In in place of one Cu atom in the top plane of the Cu(100) surface
functional: BEEF-vdW on rescaled rev-vdW-DF2 geometries
remark: the same calculation in rev-vdW-DF2 missed its lab check on pure metals
E$_{subst}$ for In replacing Cu, with μ(In) = E(InH$_3$, gas) − (3/2)E(H$_2$, gas) and μ(Cu) = E(solid Cu) per atom: -2.62 eV
segregation energy relative to the equivalent site 5.4 Å below the surface (negative if this site is favored): -0.93 eV